Simulation summary

When rhombohedral B12Ba7Ir12 in R-3m, no. 166 is calculated with r2SCAN, the Fermi-level DOS including spin-orbit effects is 0.26 per eV per atom.
We ran r2SCAN on monoclinic AlAu2Ca2Mg3 in Cm, no. 8 and found that its Ca 3d PDOS at E_F (states/eV/Ca atom) is 0.55, its Au 5d PDOS at E_F (states/eV/Au atom) is 0.056 and its Al 3p PDOS at E_F (states/eV/Al atom) is 0.79.
We ran r2SCAN on Sr3In3Sn in C2/m and found that its plasma frequency is 1.85 eV, its root mean square (RMS) electron velocity on the Fermi surface is 3.29 ×10⁵ m/s, its resistivity–mean free path product (ρλ) is 51.8 ×10⁻¹⁶ Ω m², its lowest plasma frequency ω_p is 1.04 eV, its maximum plasma energy ħω_p is 2.81 eV and its resistivity scaling figure of merit ρλ for the best axis is 24.1 ×10⁻¹⁶ Ω m².
When orthorhombic Ag2Cl5Sc in Cmcm, no. 63 is calculated with r2SCAN + spin-orbit coupling, the spin splitting ΔE_VB is 0.00 meV, the coefficient α of the SOC-induced valence-band spin splitting is 0.00 eV Å, the spin-orbit-induced spin splitting in the conduction band is 0.00 meV and the conduction-band spin-splitting constant α is 0.00 eV Å.
We ran r2SCAN on orthorhombic BaMg4Zn2 in Cmmm, no. 65 and found that its bulk modulus B_0 is 37 GPa.
When orthorhombic Bi3Cl2NaO4 in Amm2, no. 38 is calculated with r2SCAN, the shortest Bi–O distance is 2.22 Å, the shortest Na–O distance is 2.37 Å and the shortest Na–Cl distance is 3.25 Å.
When tetragonal AuRuSc2 in P4/mmm, no. 123 is calculated with r2SCAN, the shortest Sc–Ru distance is 2.77 Å and the shortest Sc–Au distance is 2.93 Å.
We ran r2SCAN on monoclinic AlHO5S in C2/c, no. 15 and found that its dE_g/dP is 67.3 meV/GPa, its calculated slope of E_g versus the natural logarithm of volume is -5.61 eV, its calculated direct-gap volume deformation potential a_V is -5.32 eV and its hydrostatic bulk modulus is 83.3 GPa.
When tetragonal AsMg3Rh4 in I4/mmm, no. 139 is calculated with r2SCAN, the imaginary part of the interband dielectric function at 3 eV is 12 and the imaginary part of the interband dielectric function at 5 eV is 7.4.
We ran r2SCAN on hexagonal GdNi5 in P6/mmm, no. 191 and found that its magnetization M is 0.87 μB/atom. When it is measured, the saturation moment per atom is 1.02 μB (CaCu5 type, 1.4 K).
When triclinic C11H12N2O3S in P-1, no. 2 is calculated with r2SCAN+rVV10, the effective mass of holes in the a direction is 13 mₑ.
We ran r2SCAN on Ti3VIr2 in P-3m1 and found that its Ti 3d PDOS at E_F (states/eV/Ti atom) is 0.60, its V 3d PDOS at E_F (states/eV/V atom) is 1.18 and its Ir 5d PDOS at E_F (states/eV/Ir atom) is 0.13.
We ran r2SCAN+U on Cs2NpBr2Cl4 in I4/mmm and found that its average partial charge on cesium by Bader partitioning is 0.89 e, its average partial charge on neptunium by Bader partitioning is 2.27 e, its average partial charge on bromine by Bader partitioning is -0.65 e and its average partial charge on chlorine by Bader partitioning is -0.69 e.
When orthorhombic Ag3F8Si in C222, no. 21 is calculated with r2SCAN, the ρλ along the worst axis is 921 ×10⁻¹⁶ Ω m² and the spin polarization of the current is -100 %.
We ran r2SCAN+rVV10 on monoclinic AcGaS3 in C2/m, no. 12 and found that its EFG tensor eigenvalue V_zz for Ga is 5.45 ×10²¹ V/m², its asymmetry parameter η of the Ga EFG tensor is 0.77, its size of the Ga NMR quadrupolar coupling C_Q is 22.6 MHz, its Ga NQR frequency ν_NQR (highest line) is 12.3 MHz, its EFG tensor eigenvalue V_zz for Ac is 21.9 ×10²¹ V/m² and its asymmetry parameter η of the Ac EFG tensor is 0.53.
When tetragonal Ag2AsCuSe4 in I-4, no. 82 is calculated with HSE06, the calculated smallest direct band-gap energy E_g,dir is 0.41 eV, the calculated electronic band gap E_g with SOC included is 0.35 eV and the calculated min. direct gap (incl. SOC) is 0.35 eV.
We ran r2SCAN+U shifted to the HSE06 gap on triclinic Cr3Mn3O16Ti2 in P1, no. 1 and found that its calculated E_onset − E_g is 0.09 eV, its energy at which direct absorption first reaches 10 per micrometre is 2.65 eV, its α_dir(589 nm) is 0.00 per μm and its limiting efficiency of a 0.5-micrometre-thick solar cell based on the direct absorption spectrum is 16.5 %.
We ran r2SCAN on Ag3PdF8 in R-3m and found that its calculated E_gap is 0.00 eV.
When hexagonal In2SeTe in P-6m2, no. 187 is calculated with r2SCAN+rVV10, the average electron effective mass is 0.11 mₑ.
When tetragonal SSn5Te4 in I4/mmm, no. 139 is calculated with r2SCAN+rVV10, the −Re(ε)/Im(ε) at a wavelength of 633 nm is 0.26, the total solar absorptance of an opaque surface is 33 %, the visible transmittance T_vis at a film thickness of 10 nm is 11 %, the spectral extent of optical hyperbolicity is 0.00 eV and the mean imaginary part of the interband dielectric function from 800 to 2500 nm is 40.
We ran r2SCAN+rVV10 on hexagonal BaPdSb in P-6m2, no. 187 and found that its reflectivity (450 nm) is 35 %, its reflectivity (550 nm) is 51 %, its reflectivity (633 nm) is 52 % and its reflectivity (650 nm) is 50 %.
When monoclinic Li3Pa2PuSe6 in C2/m, no. 12 is calculated with r2SCAN, the volume per atom is 23.7 Å^3/atom.
When monoclinic LaNaSe4Sn2 in P2/m, no. 10 is calculated with r2SCAN+rVV10, the size of the La NMR quadrupolar coupling C_Q is 23.1 MHz and the La NQR frequency ν_NQR (highest line) is 4.91 MHz.
We ran r2SCAN on tetragonal MnPt4Zn3 in I4/mmm, no. 139 and found that its largest spin magnetic moment in an atom-centered sphere is 4.03 μ_B.